First-principles data

Formula	Space group	Case	Method	Remark	Result
4H-silicon carbide	-	silver at the silicon position, 4H crystal, hexagonal (h) silicon lattice site, Q = 0, electron spin 3/2, roughly C3v defect geometry	PBEsol on HSE06 geometries	-	total spin-up minus spin-down population of the Ag atoms 0.47 electrons; total spin-up minus spin-down population of the C atoms 2.23 electrons; total spin-up minus spin-down population of the Si atoms 0.29 electrons
rutile TiO2	P42/mnm	Ag on Ti's site, charge 0, spin 1/2, about D2h symmetry	r2SCAN on HSE06 geometries	this charge is never the stable one	total spin-up minus spin-down population of the Ag atoms 0.38 electrons; total spin-up minus spin-down population of the O atoms 0.52 electrons; total spin-up minus spin-down population of the Ti atoms 0.10 electrons